First-principles data

compound & space group & case & functional & computed minimum direct band gap [eV] \\
\hline
CaGe3Te4 & Pm & - & revTPSS & 0.575 \\
Ag4CdHgSn2S4Se4 & P1 & at p = 3 GPa & HSE12s & 1.052 \\
InAl4As4Sb & I-4m2 & at 8 GPa & DFT (r2SCAN) & 1.372 \\
NaCaScF6 & P3 & - & hybrid DFT (HSE06) & 8.836 \\